{"formula": "amorphous oxide with a metal composition of In:Ga:Zn = 2:3:1", "case": "O atom (neighbours Zn at 1.97 Å (which has 4 O), Zn at 2.05 Å (6 O), In at 2.08 Å (6 O), In at 2.09 Å (5 O)), quenched structure 1, no defects, broadening of 1 eV, energy axis shifted so the ZnO peak matches experiment", "xc": "LAK with a full core hole on r2SCAN geometries", "remark": "not checked against measurements; a learned potential made the glass", "O K-edge absorption cross section at the 1st of 3 peaks [Mb]": 1.05, "σ_peak (O K-edge, 2nd of 3 peaks) [Mb]": 0.87, "O K-edge XAS peak height (absolute cross section, 3rd of 3 peaks) [Mb]": 0.34}
{"formula": "antipolar orthorhombic Pbca Hf₀.₂₅Zr₀.₇₅O₂ with an aluminum cation fraction of 6.25% and a compensating oxygen-vacancy concentration of 1.56% of O sites", "case": "fully relaxed, single Zr₂₃Hf₇Al₂O₆₃ SQS", "xc": "r2SCAN+rVV10", "remark": "not checked against measurements", "energy above the polar orthorhombic phase (Pca2_1) [meV per formula unit]": 4.7}
{"formula": "InGaZnO₄ (amorphous)", "case": "In atom (bonded to 5 O; 3.63 Å from the defect) at interstitial H (charge +1; as a hydroxyl; nearest metals In at 2.5 Å, Zn at 2.5 Å, Zn at 2.5 Å, Ga at 2.8 Å and Zn at 3.1 Å)", "xc": "r2SCAN", "remark": "not checked against measurements; a learned potential made the glass; without the cell's charged background, about 0.2 eV higher per unit of positive charge; with the core hole its sign may differ", "initial-state contribution to the In 1s binding energy shift from the average over In atoms in the defect-free film [eV]": 0.35, "initial-state ΔBE(In 1s) vs. the same atom without the defect [eV]": 0.09}
{"formula": "amorphous In-Zn-O with In:Zn = 1:2", "case": "O atom (bonded to 1 In and 3 Zn; 3.66 Å from the defect) at an O vacancy holding one H (charge -1; as H on metal; the missing O was bonded to 3 Zn; nearest metals Zn at 1.7 Å, Zn at 1.7 Å, Zn at 2.8 Å, Zn at 3.1 Å and In at 3.1 Å)", "xc": "r2SCAN", "remark": "such values missed their lab check; a learned potential made the glass; it may ionize in a larger cell; metals trap two of the electrons, and in HSE06 such forms are almost never as stable as charge +1; includes a lasting rearrangement of the glass", "¹⁷O C_Q [MHz]": 2.50, "asymmetry parameter of the nuclear quadrupole interaction": 0.71}
{"formula": "ZrO₂ on SiO₂ (both amorphous)", "case": "O atom (bonded to 3 Zr at 2.00 to 2.39 Å; 1.6 Å from the defect's centre; 2.0 Å into the amorphous ZrO2 from the interface) at an O vacancy (charge +1; spin moment 1 μB; 2.8 Å into the amorphous ZrO2 from the interface) in a stack", "xc": "HSE06 ΔSCF", "remark": "atoms' shifts narrowly missed their lab check; one small model of the interface; the mean of any spin-split line; includes a wider rearrangement of the stack; atoms move off their sites", "defect-induced shift in the O 1s binding energy of the same atom [eV]": -0.34}
{"formula": "Cl interstitial in an amorphous Ga-Zn mixed oxide (Ga:Zn = 1:2 by moles of metal)", "xc": "HSE06", "remark": "a learned potential made the glass; not checked against measurements; a lower hop is often missed; one hop doesn't show how mobile it is", "site-to-site standard deviation of the lowest single-hop migration barrier of Cl in charge state -1 [eV]": 0.38}
{"formula": "(0001) face of ruthenium with 25% of its hcp hollows filled by oxygen in a 2×2 superstructure", "case": "C atom (bonded to 3 H and Hf) of intact adsorbed Hf(MeCp)2Me(OMe), areal coverage of 0.57 per square nanometer", "xc": "r2SCAN+rVV10", "remark": "at best metastable, as a reacted form is lower", "C-H bond length (min) [Å]": 1.09, "distance from C to its farthest bonded H neighbor [Å]": 1.11, "bonded C–Hf distance [Å]": 2.38, "z − z(top heavy atom of the adsorbate-free surface) [Å]": 1.5}
{"formula": "gas-phase protolytic ligand exchange between MoBr₄ and (CH₃)₂NNH₂ forming Mo(CH₃N(CH₃)NH)Br₃ and HBr", "xc": "r2SCAN-D4//ωB97X-D3(BJ)", "remark": "the same calculation in ωB97M-V missed its lab check on activation energies; the saddle lies below the separated products", "enthalpy of activation at 298 K (triplet pathway, from separated reactants) [kJ mol⁻¹]": -10.8}